We ran hybrid DFT (HSE06) on a N–As defect pair (N_i–As_Si) in silicon-I (ground-state structure at each charge state q) and found that its lowest principal elastic dipole moment at charge 0 (positive sign: defect expands the lattice) is 2.1 eV, its intermediate eigenvalue of the elastic dipole tensor in charge state 0 (positive for lattice expansion) is 2.5 eV and its elastic dipole tensor, max. principal value (q = 0, > 0 for expansion) is 14.7 eV.

When Ta at an interstitial site (Ta_i) in 4H-silicon carbide (P63mc, no. 186) (ground-state structure at each charge state q) is calculated with DFT (r2SCAN) (remark: not checked against measurements), the lowest eigenvalue of the elastic dipole tensor in charge state +3, with the Fermi level at the VBM (positive for lattice expansion) is 24.6 eV, the elastic dipole tensor, middle principal component, q = +3, E_F at VBM, positive if the defect expands the lattice is 27.1 eV and the elastic dipole tensor, max. principal value (q = +3, E_F at VBM, > 0 for expansion) is 28.0 eV.

We ran DFT (r2SCAN) on a vacancy–F defect pair (V_O–F_O) in monoclinic gallium oxide (ground-state structure at each charge state q) (remark: the pair may not be bound; not checked against measurements) and found that its lowest eigenvalue of the elastic dipole tensor in charge state +3, with the Fermi level at the VBM (positive for lattice expansion) is 0.0 eV, its elastic dipole tensor, middle principal component, q = +3, E_F at VBM, positive if the defect expands the lattice is 5.4 eV and its elastic dipole tensor, max. principal value (q = +3, E_F at VBM, > 0 for expansion) is 11.3 eV.

We ran DFT (r2SCAN) on Mn at an interstitial site (Mn_i) in ordered Hf0.5Zr0.5O2 (Pc, no. 7) (atomically ordered alloy, minimum-energy site along the migration pathway) (remark: a rival form or path lies close; the supercell may bias an open shell's anisotropy; not checked against measurements) and found that its lowest principal elastic dipole moment at charge 0 (positive sign: defect expands the lattice) is 9.9 eV, its intermediate eigenvalue of the elastic dipole tensor in charge state 0 (positive for lattice expansion) is 12.1 eV and its elastic dipole tensor, max. principal value (q = 0, > 0 for expansion) is 18.1 eV.

When an O–C defect pair (O_i–C_Si) in β-silicon nitride (P63/m, no. 176) (ground-state structure at each charge state q) is calculated with DFT (r2SCAN) (remark: not checked against measurements), the lowest eigenvalue of the elastic dipole tensor in charge state -2, with the Fermi level at the VBM (positive for lattice expansion) is -3.1 eV, the elastic dipole tensor, middle principal component, q = -2, E_F at VBM, positive if the defect expands the lattice is 7.5 eV and the elastic dipole tensor, max. principal value (q = -2, E_F at VBM, > 0 for expansion) is 11.0 eV.

We ran DD-r²SCAN on B on Ga's site next to a vacancy of N in wurtzite GaN (P63mc) (in its lowest form at each charge) (remark: not checked against measurements) and found that its lowest eigenvalue of the elastic dipole tensor in charge state +1, with the Fermi level at the VBM (positive for lattice expansion) is -20.9 eV, its elastic dipole tensor, middle principal component, q = +1, E_F at VBM, positive if the defect expands the lattice is -20.9 eV and its elastic dipole tensor, max. principal value (q = +1, E_F at VBM, > 0 for expansion) is -3.6 eV.

When Na on Zn's site next to a vacancy of Zn in wurtzite ZnO (P63mc) (in the lowest form on its migration path) is calculated with DFT-PBEsol (remark: the pair may not be bound; a rival form or path lies close; not checked against measurements), the lowest eigenvalue of the elastic dipole tensor in charge state -3, with the Fermi level at the VBM (positive for lattice expansion) is 5.5 eV, the elastic dipole tensor, middle principal component, q = -3, E_F at VBM, positive if the defect expands the lattice is 5.6 eV and the elastic dipole tensor, max. principal value (q = -3, E_F at VBM, > 0 for expansion) is 5.9 eV.

When F on O's site next to Ti on Hf's site in monoclinic HfO2 (P21/c) (in its lowest form at each charge) is calculated with DFT (r2SCAN) (remark: the supercell may bias an open shell's anisotropy; not checked against measurements), the lowest principal elastic dipole moment at charge 0 (positive sign: defect expands the lattice) is -6.0 eV, the intermediate eigenvalue of the elastic dipole tensor in charge state 0 (positive for lattice expansion) is -2.7 eV and the elastic dipole tensor, max. principal value (q = 0, > 0 for expansion) is 0.1 eV.

We ran DFT (r2SCAN) on a Mo substitutional on Cu (Mo_Cu) in C16 copper dialuminide (remark: not checked against measurements) and found that its lowest principal value of the force dipole tensor (positive when it dilates the crystal) is 6.3 eV, its intermediate principal elastic dipole component (sign convention: positive = expansive) is 7.1 eV and its P_1 (elastic dipole principal values ordered P_1 ≥ P_2 ≥ P_3, positive for dilatation of the crystal) is 7.1 eV.

We ran DFT (r2SCAN) on H at an interstitial site (H_i) in zinc-blende indium phosphide (F-43m, no. 216) (ground-state structure at each charge state q) and found that its lowest eigenvalue of the elastic dipole tensor in charge state -1, with the Fermi level at the VBM (positive for lattice expansion) is -0.8 eV, its elastic dipole tensor, middle principal component, q = -1, E_F at VBM, positive if the defect expands the lattice is 1.0 eV and its elastic dipole tensor, max. principal value (q = -1, E_F at VBM, > 0 for expansion) is 1.0 eV.

When a vanadium substitutional on Ga in IGZO (InGaZnO4) (P2/m, no. 10) (no cation disorder, lowest-energy defect geometry at each charge) is calculated with hybrid DFT (HSE06) (remark: the supercell may bias an open shell's anisotropy; not checked against measurements), the lowest eigenvalue of the elastic dipole tensor in charge state +1, with the Fermi level at the VBM (positive for lattice expansion) is -1.3 eV, the elastic dipole tensor, middle principal component, q = +1, E_F at VBM, positive if the defect expands the lattice is 0.7 eV and the elastic dipole tensor, max. principal value (q = +1, E_F at VBM, > 0 for expansion) is 5.7 eV.

When a N–N defect pair (N_O–N_O) in rutile tin dioxide (ground-state structure at each charge state q) is calculated with hybrid DFT (HSE06) (remark: the supercell may bias an open shell's anisotropy; not checked against measurements), the lowest principal elastic dipole moment at charge 0 (positive sign: defect expands the lattice) is 4.8 eV, the intermediate eigenvalue of the elastic dipole tensor in charge state 0 (positive for lattice expansion) is 8.2 eV and the elastic dipole tensor, max. principal value (q = 0, > 0 for expansion) is 10.3 eV.